## tetragonal CaMgBiF [P4/nmm]
DFT-LDA results
calculated minimum vertical band gap: 0.847 eV

## orthorhombic Sn₃GeSi₂N₈ [Imm2], +2.25% shear deformation between [001] and [010]
DFT (PBEsol) results
directional harmonic mean hole mass ⟨1/m_h*⟩⁻¹: 0.828 m0
E_strained − E_unstrained: 3.034 meV/atom
shear stress: 3.928 GPa

## orthorhombic TaW₂MoSe₈ [Pmm2]
PBE+D3(BJ) results
longest Mo bond length in the first coordination shell: 2.542 angstrom

## rutile-type zinc fluoride, at 2.5 gigapascals
HSE06 hybrid DFT results
calculated minimum vertical band gap: 6.094 eV
experiment: ZnF2 (P42/mnm) at ambient pressure: band gap = 7.0 eV

## hexagonal Na₂SrSnO₄ [P6̄m2], -0.8% uniaxial deformation along [0001]
DFT (PBE) results
E_strained − E_unstrained: 0.487 meV/atom
stress along the uniaxial loading direction (positive for tension): -1.027 GPa

## W2MoSi6 [C222], +0.5% biaxial strain in the (001) plane
DFT (PBEsol) results
remark: without LO-TO splitting
highest Γ-point phonon frequency: 421 cm⁻¹

## YInTe₂Cl₂, ultrathin sheet
DFT (PBEsol) results
electron band mass: 0.78 m0

## germanium monoxide, ultrathin sheet
DFT (PBE) results
mean nearest-neighbour (NN) spacing: 2.098 angstrom
thickness d from the bottommost to the topmost atom: 2.114 angstrom
lattice parameter along the a axis: 3.624 angstrom
average nearest-neighbor distance at the 4-coordinate Ge site: 2.098 angstrom

## hexagonal rubidium nickel chloride [P6₃/mmc], (0001) in-plane biaxial strain of -2.25%
PW91 results
largest atomic spin magnetic moment: 1.480 μB
experiment: unstrained RbNiCl3 (hexagonal, P63/mmc): ordered moment = 1.5 μB (for Ni, 4.2 K)

## monoclinic Sn₇Ge [Cm]
LAK results
remark: doubtful: it includes the strain energy of another functional's geometry
formation enthalpy: 0.07 eV per atom

## tetragonal Rb₂BrCl [P4/mmm]
DFT (PBE) results
calculated band gap: 4.52 eV

## trigonal TiMoSeTe₃ [P3m1], -4.5% uniaxial deformation along [112̄0]
vdW-DF-cx results
D(E) averaged from about 0.2 eV below to about 0.2 eV above E_F: 0.331 states/eV per atom